| Crystal | System | Theory | Remark | Result |
|---|---|---|---|---|
| low-density amorphous InGaZnO4 (4.75 g/cm³) | Ga atom (bonded to 4 O; 3.02 Å from the defect) at an O vacancy (charge 0; the missing O was bonded to 2 In and 1 Zn; nearest metals Zn at 1.6 Å, In at 1.9 Å, In at 2.5 Å, Ga at 3.0 Å and Ga at 3.5 Å) | LAK on r2SCAN geometries | such values missed their lab check; a learned potential made the glass | C_Q (e²qQ/h) of ⁷¹Ga -17.7 MHz |
| amorphous InGaO_x (In/Ga = 1/1) | Ga atom (bonded to 4 O at 1.83 to 1.90 Å) (the lower in coupling of 2 such), quenched sample no. 3, free of defects | LAK on r2SCAN geometries | such values missed their lab check; a learned potential made the glass; the sign means little, as η is near 1 | C_Q (e²qQ/h) of ⁷¹Ga -14.5 MHz |
| amorphous In-Ga-Zn oxide (In:Ga:Zn = 1:3:2) | Ga atom (bonded to 4 O; 2.59 Å from the defect) at an O vacancy (charge 0; the missing O was bonded to 1 In, 1 Ga and 1 Zn; nearest metals Zn at 1.7 Å, In at 2.0 Å, Ga at 2.6 Å, Zn at 3.2 Å and Ga at 3.6 Å) | LAK on r2SCAN geometries | such values missed their lab check; a learned potential made the glass | C_Q (e²qQ/h) of ⁷¹Ga 19.8 MHz |
| amorphous InGaO_x (In/Ga = 1/2) | Ga atom (bonded to 4 O at 1.81 to 1.89 Å), quenched sample no. 1, free of defects | r2SCAN | such values missed their lab check; a learned potential made the glass | C_Q (e²qQ/h) of ⁷¹Ga -15.6 MHz; asymmetry η_Q of the quadrupole coupling tensor 0.29 |